DFT results

* the aqueous cleavage of the Si-O bond of Si(OH)2-O in the ring Si(OH)2O(SiH2O)2 (a cluster model of strained SiO2) by acid hydrolysis with H3O⁺, 3 further explicit waters, etchant at 1 mol/L, associative path: ωB97M-V/C-PCM//B3LYP-D4 (remark: this method missed its lab check; the change with temperature is unreliable; probably too high, as the hydronium must stay beside the bond) log10 of the Eyring rate per bond in s⁻¹ (80 °C, 1 mol/L of etchant) -2.6, log10 of the Eyring rate per bond in s⁻¹ (160 °C, 1 mol/L of etchant) -1.6
* gallium and tantalum co-doped ZrO2, monoclinic P21/c polymorph, 3.12% and 3.12% of cation sites respectively, stress-free, Zr30GaTaO64 SQS supercell, one configuration: r²SCAN+rVV10 effective coordination number of Ga 5.7, mean bond length of Ga 2.025 Å, effective coordination number of Zr 6.7, mean bond length of Zr 2.139 Å, effective coordination number of Ta 6.5, mean bond length of Ta 2.041 Å
* a 4-layer stack of MoSe2 in AbA CaC BcB CbC stacking, sites lettered from the bottom, anions in capitals: LDA (remark: not checked against measurements; the LDA lacks long-range dispersion) interlayer binding energy (per interface) 13.13 meV/Å²
* Zr2Ni12P7 [P-6], relaxed using the r2SCAN functional: r²SCAN + Boltzmann transport with a constant mean free path (remark: not checked against measurements) transverse orbital magnetoresistance Δρ/ρ (averaged over three axes, with field times mean free path at 100 T nm) 2.3 %, transverse orbital magnetoresistance Δρ/ρ (averaged over three axes, with field times mean free path at 1000 T nm) 65 %, longitudinal orbital magnetoresistance Δρ/ρ (averaged over three axes, with field times mean free path at 100 T nm) 0.66 %, longitudinal orbital magnetoresistance Δρ/ρ (averaged over three axes, with field times mean free path at 1000 T nm) 14 %
* NH2/NH-terminated amorphous Si3N4 (4.3 NH2/nm², 4.3 NH/nm²), inhibitor layer of imidazole (bound by imidazole → C3H3N2* + H*, opening a bond of the surface), supercell area of 1.16 nm²: r²SCAN+rVV10 (remark: this method missed its lab check on layers' densities and losses; one more molecule would fit; one patch of a glass that a learned potential made; sensitive to the site; the slab has a lower form; this layer may not form) saturation coverage (until sites run out or further molecules gain over 0.7 eV less than the first) 1.7 molecules per nm²
* near-interfacial H_i defect in the a-HfO2/single-layer MoS2 heterostructure, 4.3 Å from interface 1 in a-HfO2, coordinated by 1 Hf and 1 O in the +1 charge state and by 2 Hf in the -1 charge state: TASK (remark: one site in one model; shallow levels aren't counted) stable charge across the gap of monolayer MoS2 1 e
* dried non-crystalline SiO2 with strained, surface-exposed Si and free OH at an areal density of 1.4 nm⁻², surface O atom (bonded to Si, and to Hf of the adsorbate; 0.9 Å below the adsorbate-free surface's top heavy atom; one of 3 alike) beside reacted Hf(NEtMe)4 (split into C6H16HfN2 (on O and Si) and 2 × C3H8N (on Si)), coverage = 0.69/nm2: r²SCAN+rVV10 (remark: one small patch, and a learned potential made the glass; the surface is metastable, as it has a lower form; other products may be lower) bond length O-Si 1.59 Å, bond length O-Hf (to the adsorbate) 2.05 Å
* wurtzite ZnO doped with 33.3% Mg on the cation sites, (0001) film, -1% biaxial strain, one Zn32Mg16O48 SQS, single-domain: r2SCAN (remark: not checked against measurements) piezoelectric constant e33 1.23 C/m², piezoelectric constant e31 -0.68 C/m², piezoelectric constant e15 -0.51 C/m², piezoelectric constant e31,f of a clamped film -1.29 C/m²
* gas-phase reaction HfFCl3 → HfCl3 + F: CCSD(T)//PBE0-D3(BJ) (remark: not checked against measurements) bond dissociation enthalpy at 298 K 665.6 kJ/mol
* gaseous tin tetrachloride (SnCl4), Sn atom (bonded to 4 Cl), isolated molecule: HSE06 ΔSCF on r²SCAN+rVV10 geometries core-level Sn 3d5/2 binding-energy shift (relative to Sn bonded to 4 C in gaseous SnMe4) 3.78 eV
* α-Al2O3 [R-3c], vacancy on O's site, neutral, 1e20 defects/cm³, averaged over directions: PBEsol (partly with r²SCAN force constants) + T-matrix and Boltzmann transport (remark: the same calculation in r2SCAN missed its lab check; a lower structure may have been missed; this charge state may not be the stable one) lattice thermal conductivity at 300 K (free paths limited by boundaries to 20 nm) 11.7 W/(m K), lattice thermal conductivity at 300 K (free paths limited by boundaries to 100 nm) 18.9 W/(m K), lattice thermal conductivity at 300 K (free paths limited by boundaries to 1000 nm) 27.7 W/(m K)
* amorphous Si2N2O with 1.7 NH2, 3.4 OH and 3.4 NH per nm², reacted hexafluoroacetylacetone (enol) (split into C5HF6O2 (with no bond to the surface) and H (on N)), coverage 0.85 per nm²: r²SCAN on r²SCAN+rVV10 geometries (remark: one small patch, and a learned potential made the glass; the surface is metastable, as it has a lower form; other products may be lower) shift of the vacuum level by the adsorbate (relative to the adsorbate-free surface) 1.00 eV